{"formula": "MoW2Ge2Si4", "sg": "Fmm2", "case": "(100) facet, thickness t = 9.2 Å", "xc": "PET-OMAD-S (machine-learned potential)", "surface energy [J/m2]": 1.99}
{"formula": "L10-ordered GaMn", "case": "(110) facet, thickness t = 9.6 Å", "xc": "GGA-PBE", "surface energy [J/m2]": 1.41}
{"formula": "AlGaY2N4", "sg": "Cm", "xc": "GGA-PBEsol", "electron effective mass [m_e]": 0.20}
{"formula": "MoVNb2O6", "sg": "R3", "xc": "GGA-PBE", "magnetic moment [μB/atom]": 0.27}